compound & system & method & remark & binding energy E_b of the ruthenium 3d5/2 level with respect to the Fermi energy after calibration to one experimental line [eV] & binding energy offset of the ruthenium 3d5/2 photoemission peak from the substrate's own peak [eV] & initial-state contribution to the substrate-referenced ruthenium 3d5/2 binding-energy shift [eV] & final-state contribution to the Ru 3d5/2 core-level shift relative to the substrate peak [eV] \\
\hline
(2×2)-O_hcp/Ru(0001) at θ_O = 0.25 & surface Ru atom (bonded to 9 Ru, and to Cl of the adsorbate; 1.2 Å below the adsorbate-free surface's top heavy atom; one of 3 alike) beside the adsorbed product of the step HfCl4 → HfCl3* + Cl*, coverage 0.99 per nm² & r2SCAN ΔSCF on r2SCAN+rVV10 geometries & its lab check passed, but had no case like this; the product may have lower forms & 279.71 & -0.28 & -0.23 & -0.05 \\